{"formula": "amorphous multicomponent oxide with In, Ga and Zn cations in a mole ratio of 10:1:1", "case": "O atom (bonded to 3 In and 1 Zn; 3.74 Å from the defect) at interstitial H (charge -1; as a hydroxyl; nearest metals Zn at 2.5 Å, In at 2.6 Å, In at 2.6 Å, In at 3.0 Å and In at 3.3 Å)", "xc": "LAK on r2SCAN geometries", "remark": "such values missed their lab check; a learned potential made the glass; it may ionize in a larger cell; metals trap two of the electrons, and in HSE06 such forms are almost never as stable as charge +1", "C_Q(¹⁷O) [MHz]": -2.69}
{"formula": "the gas-phase insertion RhCl3 + SiH2 → Rh(SiH2Cl)Cl2", "xc": "ωB97M-V//ωB97X-D3(BJ)", "Eckart-barrier tunneling enhancement factor at the highest saddle point of the singlet route at 100 °C": 1, "Eckart-barrier tunneling enhancement factor at the highest saddle point of the singlet route at 200 °C": 1, "Eckart-barrier tunneling enhancement factor at the highest saddle point of the singlet route at 300 °C": 1, "Eckart-barrier tunneling enhancement factor at the highest saddle point of the singlet route at 400 °C": 1}
{"formula": "amorphous multicomponent oxide with In, Ga and Zn cations in a mole ratio of 5:1:6", "case": "O atom (neighbours Zn at 1.89 Å (which has 3 O), Zn at 2.03 Å (4 O), Zn at 2.05 Å (4 O), In at 2.08 Å (5 O); 3.24 Å from the defect) at an O vacancy (charge +1; the missing O was bonded to 1 In, 1 Ga and 2 Zn; nearest metals Zn at 1.8 Å, Zn at 1.8 Å, In at 2.6 Å, Ga at 2.9 Å and Zn at 3.5 Å)", "xc": "HSE06 on r2SCAN geometries", "remark": "a learned potential made the glass; it may ionize in a larger cell; this form is never the stable one in HSE06", "s-orbital spin population in the atom's PAW sphere [electrons]": 0.005, "p-projected spin density integrated over the atomic PAW sphere [electrons]": 0.025}
{"formula": "clean β-Si3N4(0001) slab", "case": "Cl atom (bonded to Si of the surface) of reacted SiH2Cl2 (split into ClH2Si (on N and Si) and Cl (on Si)), θ = 0.67 nm⁻²", "xc": "PBEsol ΔSCF on r2SCAN+rVV10 geometries", "remark": "its lab check passed, but had no case like this; the surface is metastable, as it has a lower form; other products may be lower", "Cl 2p3/2 XPS peak position on a binding-energy scale zeroed at the adsorbate-free surface's vacuum level and calibrated with one measured line [eV]": 205.17}
{"formula": "HCN adsorbed on Al3Sc(111) exposing both Al and Sc atoms", "xc": "optB88-vdW//rev-vdW-DF2", "remark": "the same calculation in rev-vdW-DF2 missed its lab check on binding energies", "G_ads (harmonic), 10 Pa, 200 °C [eV]": -0.58, "G_ads (harmonic), 10 Pa, 300 °C [eV]": -0.32, "G_ads (harmonic), 10 Pa, 400 °C [eV]": -0.07}
{"formula": "trivalent silicon defect (neighbors: 2 Ge + 1 Si) near the interface of Si-lattice-matched strained Si0.75Ge0.25(001) with a HfO2-on-SiO2 dielectric", "case": "0.6 Å into the Si0.75Ge0.25 from interface 4, the lower (001) face of Si0.75Ge0.25 against SiO2, total charge 0, reaction: Si-H → bare Si + H in a nearby bond", "xc": "r2SCAN + harmonic transition-state theory", "remark": "one path at one site in one model; only H's modes are counted; no tunnelling; the same calculation in HSE06 missed its lab check", "kf,H/kf,D at 125 °C": 2.0, "kf,H/kf,D at 400 °C": 1.7, "reverse-rate isotope ratio, H over D, at T = 125 °C": 2.0, "reverse-rate isotope ratio, H over D, at T = 400 °C": 1.6}
{"formula": "gas-phase reaction Hf(NHMe)(NMe2)3 → HfH(NMe2)3 + HN=CH2", "xc": "PBE0-D3(BJ)", "imaginary frequency of the transition state (absolute value) [cm⁻¹]": 169, "transition-state C-H bond length (bond being broken) [angstrom]": 2.369, "transition-state Hf-N bond length (bond being broken) [angstrom]": 2.414, "dTS(Hf-H), forming bond [angstrom]": 1.920}
{"formula": "gas-phase reaction CH2Cl2 → CH2Cl + Cl", "xc": "a collision-limit estimate on r2SCAN-D4//PBE0-D3(BJ)", "remark": "not checked against measurements", "upper-bound log10 k(p→∞) at 200 °C, with k in s⁻¹": -17.3, "upper-bound log10 k(p→∞) at 300 °C, with k in s⁻¹": -11.2, "upper-bound log10 k(p→∞) at 400 °C, with k in s⁻¹": -7.0}